Calculated properties

thermal Ru ALD on Ru(101̄5) using sequential pulses of CpRu(CO)2Et, O₃ and H₂, doses: 10 Pa for 2 s then 100 Pa for 10 s then 100 Pa for 10 s, with 5 s purges
functional: a mean-field microkinetic model on r2SCAN+rVV10//rev-vdW-DF2 (worse than guessing on published processes)
remark: this model missed its lab check; every site acts as a step edge in the model; the precursor already loosens a ligand as it lands; the model has no sink for the precursor's carbon, so any that stays limits growth; no sign that the precursor is stable
ALD process window, max. temperature (50–400 °C scanned): 400 °C

thermal ALD of Ir on Ir(111) from Ir(CH2CHCHCH2)Cp, then O2, then CH3OH, doses: 10 Pa for 2 s then 100 Pa for 10 s then 100 Pa for 10 s, with 5 s purges
functional: a mean-field microkinetic model on r2SCAN+rVV10//rev-vdW-DF2 (worse than guessing on published processes)
remark: this model missed its lab check; the model has no sink for the precursor's carbon, so any that stays limits growth; no sign that the precursor is stable
ALD process window, max. temperature (50–400 °C scanned): 400 °C

Rh thermal ALD on Rh(111) with an (EtCp)Rh(cod)–H₂ pulse sequence, doses: 10 Pa for 2 s then 100 Pa for 10 s, with 5 s purges, cod: 1,5-cyclooctadiene
functional: a mean-field microkinetic model on rev-vdW-DF2 (worse than guessing on published processes)
remark: this model missed its lab check; the model has no sink for the precursor's carbon, so any that stays limits growth; no sign that the precursor is stable; rests on which adsorbates are assumed to crowd each other; the precursor may go on decomposing, so the real window may end far lower; the film may be impure
ALD process window, max. temperature (50–400 °C scanned): 400 °C

ABC-type thermal ALD of Mo on Mo(110) (A = MoF₅, B = HI, C = H₂), doses: 10 Pa for 2 s then 100 Pa for 10 s then 100 Pa for 10 s, with 5 s purges
functional: a mean-field microkinetic model on r2SCAN+rVV10//rev-vdW-DF2 (worse than guessing on published processes)
remark: this model missed its lab check; near this end, growth that counts as self-limited may still rise with the dose
ALD process window, max. temperature (50–400 °C scanned): 400 °C